Computed values

(11$\bar{2}$0)-oriented TlScGeCl$_6$ surface (P312), 6.7-Å-thick slab
functional: r2SCAN
surface energy per unit area: 0.10 J m-2

SrRu2Ge2 (I4/mmm), (100) surface, 6.4 Å film
functional: r2SCAN
surface energy per unit area: 1.72 J m-2

YAgSe2 (P-3m1), (11-20) surface, 12.1 Å film
functional: PBEsol
surface energy per unit area: 0.67 J m-2

(11$\bar{2}$0)-oriented AuLaO surface (R$\bar{3}$m), 4.1-Å-thick slab
functional: HSE06
surface energy per unit area: 0.63 J m-2

Se (Pm-3m), (111) surface, 12.9 Å film
functional: PET-OMat-S (machine-learned potential)
surface energy per unit area: 0.16 J m-2
measured: Se (P3121): mean surface energy 0.291 J/m² (sessile drop)

(101)-oriented ZnRh$_5$W$_4$ surface (P4/mmm), 8.2-Å-thick slab
functional: HSEsol
remark: doubtful: it includes the strain energy of another functional's geometry
surface energy per unit area: 3.33 J m-2

(100)-oriented Ta$_2$ZrC surface (Cmmm), 9.6-Å-thick slab
functional: LDA
remark: doubtful: it includes the strain energy of another functional's geometry
surface energy per unit area: 2.62 J m-2

(101)-oriented RhYPO surface (P4/nmm), 10.5-Å-thick slab
functional: MACE-MPA-0 (machine-learned potential)
surface energy per unit area: 0.89 J m-2

(100)-oriented perovskite CrInO$_3$ surface, 5.4-Å-thick slab
functional: PET-OMat-S (machine-learned potential)
remark: not the ground state
surface energy per unit area: 1.40 J m-2

(010)-oriented MgSrH$_4$ surface (Cmc2$_1$), 19.9-Å-thick slab
functional: sX-LDA
remark: doubtful: it includes the strain energy of another functional's geometry
surface energy per unit area: 0.42 J m-2

(110)-oriented Al$_5$Cu$_3$NiCo surface (P4mm), 8.2-Å-thick slab
functional: r2SCAN+rVV10
surface energy per unit area: 1.70 J m-2

(100)-oriented RhGeTe surface (Pbca), 9.5-Å-thick slab
functional: PET-OMat-S (machine-learned potential)
surface energy per unit area: 0.93 J m-2

(11$\bar{2}$0)-oriented Ba$_2$Zn$_2$SiSn surface (P$\bar{6}$m2), 4.5-Å-thick slab
functional: PET-OMAD-S (machine-learned potential)
surface energy per unit area: 0.66 J m-2

(10$\bar{1}$0)-oriented In$_2$Pd$_4$Ti$_3$ surface (P$\bar{3}$m1), 7.7-Å-thick slab
functional: LDA+SOC
remark: doubtful: it includes the strain energy of another functional's geometry
surface energy per unit area: 1.76 J m-2

(100)-oriented CaBa surface (P4/nmm), 11.7-Å-thick slab
functional: PET-OMat-S (machine-learned potential)
surface energy per unit area: 0.31 J m-2

hcp Ag (P63/mmc), (10-11) surface, 10.9 Å film
functional: PET-OMAD-S (machine-learned potential)
surface energy per unit area: 1.08 J m-2
measured: Ag (Fm-3m): mean surface energy 1.14 J/m²

(101)-oriented Ga$_5$AgMg$_4$ surface (P4/mmm), 6.0-Å-thick slab
functional: HSE06
remark: doubtful: it includes the strain energy of another functional's geometry
surface energy per unit area: 0.66 J m-2

NiYb (Pnma), (010) surface, 7.8 Å film
functional: BEEF-vdW
remark: doubtful: it includes the strain energy of another functional's geometry
surface energy per unit area: 1.06 J m-2

(100)-oriented In$_2$AsSb surface (P4/nmm), 8.5-Å-thick slab
functional: r2SCAN+D3(BJ)
surface energy per unit area: 0.53 J m-2

(100)-oriented LiFrPo surface (P4/nmm), 15.4-Å-thick slab
functional: r2SCAN
surface energy per unit area: 0.24 J m-2

(100)-oriented ScLa$_2$Te$_2$S$_2$ surface (I4/mmm), 7.2-Å-thick slab
functional: PBEsol
surface energy per unit area: 0.60 J m-2

(010)-oriented In$_4$AsSb$_3$ surface (C2/m), 10.4-Å-thick slab
functional: r2SCAN
surface energy per unit area: 0.45 J m-2

(010)-oriented MoWLa$_2$C$_3$ surface (Cm), 8.5-Å-thick slab
functional: rev-vdW-DF2
remark: doubtful: it includes the strain energy of another functional's geometry
surface energy per unit area: 1.84 J m-2

D022 NbAl3 (I4/mmm), (100) surface, 7.6 Å film
functional: r2SCAN
surface energy per unit area: 2.20 J m-2